Na₂MnTe₂ in P3m1, #156 was studied in r2SCAN, where its volume equals 30 A^3/atom. Within r2SCAN, Gd3Rh2IrSn3 in P-62m is found to have a rigidity modulus of 37 GPa and an elastic modulus (E) of 102 GPa. Cs₂FeTiO₄ in C2, #5 was studied in r2SCAN+U, where its crystallographic density D_x equals 3.98 g/cm3. Within PBE, Ir₉In₅B₄ in P6̄2m, #189 is found to have a crystallographic density D_x of 13.62 g/cm3, an energy of cohesion of 5.91 eV/atom and a DOS at the Fermi level of 0.37 per eV per atom. Within r2SCAN, Cs₃BaF₅ in I4/mcm, #140 is found to have a net magnetic moment μ of 0.0 μ_B/atom. Within r2SCAN+U, Cs3NiF5 in P4/mmm is found to have a calculated direct band gap of 5.06 eV. Ag2HgO2 in P43212 was studied in r2SCAN+rVV10, where its net magnetic moment μ equals 0.0 μ_B/atom. Within PBE0, Na₂CaZrF₈ in I4̄, #82 is found to have a calculated direct band gap of 9.33 eV, a crystallographic density D_x of 3.44 g/cm3 and an E_hull (compound itself excluded from the hull) of 24 meV per atom. Within r2SCAN, CoFe₃O₆ in Cm, #8 is found to have a volume of 11 A^3/atom. Within PBE, ScMn₆Sn₆ in P6/mmm, #191 is found to have a heat of formation of -0.1 eV/atom. Within r2SCAN+rVV10, CsAl2F7 in P2/c is found to have a crystallographic density D_x of 4.00 g/cm3, an E_hull (compound itself excluded from the hull) of 13 meV per atom and an energy of cohesion of 5.22 eV/atom. cobalt(II) orthosilicate in Fd3̄m, #227 was studied in HSE06, where its E_g^HSE06 equals 3.63 eV. Sc7Zr6B16 in R-3m was studied in r2SCAN, where its volume equals 13 A^3/atom. sulvanite copper niobium selenide was studied in r2SCAN, where its crystallographic density D_x equals 5.49 g/cm3, its E_hull (compound itself excluded from the hull) equals -96 meV per atom and its energy of cohesion equals 4.14 eV/atom. Fe₅Co₇Si₈ in P1̄, #2 was studied in r2SCAN, where its volume equals 11 A^3/atom. NbI₄Br in I4, #79 (start: r²SCAN) was studied in G₀W₀@r2SCAN, where its minimum direct band gap E_g (G0W0 on r2SCAN) equals 2.06 eV and its offset of the smallest direct gap above the band gap in G0W0 starting from r2SCAN equals 0.09 eV. CsLaS2 in R-3m was studied in r2SCAN+rVV10, where its heat of formation equals -2.2 eV/atom. Within PBE, SrCa2Tl in I-4 is found to have a net magnetic moment μ of 0.0 μ_B/atom. Within r2SCAN, LiMoS₂ in P1̄, #2 is found to have a heat of formation of -1.1 eV/atom. Na₂Ti₂As₂O in I4/mmm, #139 was studied in r2SCAN, where its largest atom-resolved magnetic moment equals 0.49 μ_B, its saturation magnetization equals 0.00 T and its lowest energy among non-FM spin configurations, referenced to FM equals -20 meV per magnetic atom. Within PBE, Os₄RhIr₄ in I4/mmm, #139 is found to have a rigidity modulus of 229 GPa and an elastic modulus (E) of 562 GPa. α-MoO3 in Pnma was studied in r2SCAN+rVV10, where its net magnetic moment μ equals 0.0 μ_B/atom. Within HSE06, TiP₂Se₃S₃ in R3, #146 is found to have a calculated bandgap energy of 2.0 eV. VRuIrZn in P4/nmm, #129 was studied in r2SCAN, where its calculated bandgap energy equals 0.0 eV.